When the aqueous cleavage of the Mo-O bond of MoO2(OH)-OMoO2OH (a cluster model of MoO3) by HF2⁻ (4 further explicit waters, etchant at 1 mol/L, a path on which the metal first binds the new group) is calculated with LC-ωPBE-D3(BJ)/SMD//B3LYP-D4 (remark: this method missed its lab check; the change with temperature is unreliable; the metal has fewer neighbors than in many solids, so may react far more easily than its film; the metal may hold too few waters; ωB97M-V's barriers on metals are below measured ones; forms with a further bridge, which can be much lower, were left out), the log10(k_Eyring/s⁻¹) per bond at 80 °C with 1 mol/L etchant is 8.8.
We ran r2SCAN molecular dynamics on one impact of a neutral 25 eV Ar atom on hydroxylated monoclinic HfO2(-111), with 2.3 terminal OH, 2.3 bridging OH and 2.3 H2O per nm² (incident along the normal, aimed at a point 0.1 Å from the highest Hf atom, on a line that passes 1.78 Å from O 1.0 Å below the top and 0.10 Å from Hf 2.1 Å below the top, slab at 0 K) (remark: the total energy wasn't well conserved; one trajectory, not a mean) and found that its final kinetic energy of the remaining atoms after 541 fs is 4.77 eV, its increase in potential energy at the end of the 541 fs run is 4.31 eV and its energy transferred to the surrounding solid, modelled by damping, over the full 541 fs trajectory is 6.44 eV.
When Y diffusion by exchange with a vacancy in cubic trimolybdenum silicide (#223) (substituting for Mo, as a complex with a vacant Mo site) is calculated with optB86b-vdW on r2SCAN geometries (remark: the same calculation in r2SCAN missed its lab check), the extrinsic diffusion activation energy (fixed vacancy concentration) is 2.58 eV.
When a surface O atom (bonded to H and Zn, and to In of the adsorbate; donating an H bond to O; 0.6 Å above the adsorbate-free surface's top heavy atom) beside the adsorbed product of the step O-InEt2* + H2O → O-InEt(OH)* + C2H6 (earlier: InEt3 binds at O-H and loses Et as C2H6) on hydroxylated wurtzite ZnO(0001), with 5.6 bridging OH per nm² (coverage 0.92 per nm²) is calculated with HSE06 ΔSCF on r2SCAN+rVV10 geometries (remark: its lab check passed, but had no case like this; the slab has an unscreened polarization field; the slab's own field lowers the top's lines by roughly 0.2 eV against the substrate's; the product may have lower forms), the EB(O 1s) (adsorbate-free surface E_vac = 0, calibrated to one experimental line) is 534.45 eV and the O 1s BE shift from the substrate signal is 1.34 eV.
We ran DFT-r2SCAN on N on O's site in hexagonal La2O3 (P-3m1) (net spin 0 μB at charge +7 and 1 μB at charge +6, in a metastable form at charge +6) (remark: it has rearranged away from the named sites; one charge is never the lowest (negative U); an unsure charge correction; such energies were too low in their lab check) and found that its Eem for electron capture at q = +7 (vertical, if radiative) is 0.34 eV and its vertical optical transition energy for electron ionization at q = +6 is 2.37 eV.
We ran DFT-HSE06 on a Ge dangling bond (backed by two Si and one Ge) with N in place of the Ge near the interface of SiO2 on relaxed Si0.25Ge0.75(001) (within Si0.25Ge0.75, 0.9 Å from interface no. 1) (remark: one site in one model; shallow levels aren't counted) and found that its defect charge q stable over the whole Si0.25Ge0.75 bandgap is 0.00 e.
We ran ωB97X-D3(BJ) on the transition state of the gas-phase protolysis Pt(MeCp)(CH3)(OH)2 + H2O → Pt(MeCp)(OH)3 + CH4 (along the singlet reaction coordinate) and found that its length of the breaking Pt–C bond is 2.29 Å, its Pt–C Mayer BO (bond being broken) is 0.48, its length of the breaking H–O bond is 1.32 Å, its H–O Mayer BO (bond being broken) is 0.41, its length of the forming Pt–O bond is 2.10 Å and its MBO(Pt···O) for the bond being formed is 0.56.
When the Si-N cleavage reaction in the SiN_x wet etch by aqueous H3PO4 (model cluster Si(OH)3-NHSiH3) (4 additional explicit water molecules, 1 M etchant, associative mechanism) is calculated with ωB97M-V/C-PCM//B3LYP-D4 (remark: this method missed its lab check), the ΔGRC relative to isolated reactants (T = 25 °C) is 25.8 kJ mol⁻¹, the G_rel of the 1st TS (forming Si–O bond, 25 °C, zero at separated reactants) is 37.0 kJ mol⁻¹, the free energy of the adduct intermediate relative to the isolated reactants at 25 °C is 14.2 kJ mol⁻¹, the ΔG(isolated reactants → transition state 2) for cleavage of the Si–N bond at 25 °C is 29.1 kJ mol⁻¹ and the Gibbs free energy change from the separated reactants to the product complex at 25 °C is -29.4 kJ mol⁻¹.
When an O atom (bonded to 3 In; 3.13 Å from the defect) at interstitial H (charge -1; as H on metal; nearest metals In at 1.9 Å, In at 2.0 Å, In at 2.8 Å, In at 3.3 Å and In at 3.6 Å) in amorphous-phase In2O3 is calculated with HSE06 on r2SCAN geometries (remark: such values missed their lab check; a learned potential made the glass; usually not the lowest form at this charge), the ¹⁷O C_Q is 5.33 MHz.
We ran DFT-r2SCAN on an In atom (bonded to 6 O; 3.41 Å from the defect) at an O vacancy holding one H (charge -1; as H on metal; the missing O was bonded to 2 In and 1 Ga; nearest metals Ga at 1.5 Å, In at 2.0 Å, In at 2.6 Å, In at 3.2 Å and Ga at 3.2 Å) in amorphous In-Ga-O with In:Ga = 2:1 (remark: not checked against measurements; a learned potential made the glass; it may ionize in a larger cell; metals trap two of the electrons, and in HSE06 such forms are almost never as stable as charge +1; without the cell's charged background, about 0.2 eV higher per unit of positive charge; with the core hole its sign may differ) and found that its ΔEB(In 1s, initial state) with respect to the pristine-film In average is 0.20 eV and its defect-induced initial-state shift in the In 1s binding energy of the same atom is -0.01 eV.
We ran DFT-r2SCAN on the (310) surface of Si (Fd-3m) (18.1 Å slab, relaxed in the 1×1 cell, a cut that shares one atomic plane's atoms between the two sides, for the Si atom 1.54 Å below the outermost atom) and found that its outward relaxation relative to the bulk-terminated position is 0.01 Å, its magnitude of the lateral shift from the unrelaxed bulk position is 0.02 Å, its Bader charge is 0.02 e and its shortest Si-Si interatomic distance is 2.352 Å.
We ran ωB97M-V//ωB97X-D3(BJ) on the reactant complex of the gas-phase abstraction Ir(EtCp)(CO)2 + CH3 → Ir(cyclo[C(CH2CH2)CHCHCHCH])(CO)2 + CH4 (doublet) (remark: not checked against measurements) and found that its enthalpy relative to the separated reactants at 298 K is -5.3 kJ mol⁻¹.
We ran r2SCAN molecular dynamics on one impact of a neutral 25 eV Ar atom on (101) face of α-cristobalite SiO2, hydroxylated with 4.9 single silanols per nm², then loaded with 2.5 HCl per nm² (incident along the normal, aimed at a point 0.1 Å from the highest Si atom, on a line that passes 1.16 Å from H 0.5 Å above the top and 0.81 Å from O 0.1 Å below the top, slab at 0 K, at the moment of the greatest force on the projectile) (remark: the total energy wasn't well conserved; one trajectory, not a mean) and found that its kinetic energy of the projectile is 13.91 eV.
We ran r2SCAN+rVV10 on Sr-substituted polar orthorhombic Hf0.5Zr0.5O2 with Sr on 3.12% of cation sites and 1.56% of the O sites vacant to compensate it ((111) film, 0% biaxial strain, one Zr16Hf15SrO63 SQS, lowest-barrier unconstrained switching path found, 32 f.u.) and found that its transition-state cell volume normalised by the number of cation sites is 33.68 Å3 and its calculated band gap (at the transition state) is 4.53 eV.
When interstitial Zr in baddeleyite (zirconium dioxide) (μ_tot(q = +4) = 0 μB, μ_tot(q = +3) = 1 μB) is calculated with DD-r2SCAN (remark: an unsure charge correction), the (+4/+3) CTL above the VBM is 3.29 eV and the (+4/+3) CTL below the CBM is 2.72 eV.
When Mg in place of one Ti atom 1.0 Å below the Si-terminated C49-TiSi2(021) surface (axes a < c < b, Mg relaxes off the site) is calculated with BEEF-vdW on rescaled rev-vdW-DF2 geometries (remark: the same calculation in rev-vdW-DF2 missed its lab check on pure metals; the real surface would probably be partly covered by its own adatoms), the substitutional formation energy E_form (Mg supplied by solid magnesium, Ti removed to solid titanium) is 1.67 eV and the segregation energy E_seg with respect to the same type of site at a depth of 4.5 Å (negative if this site is favoured) is -1.25 eV.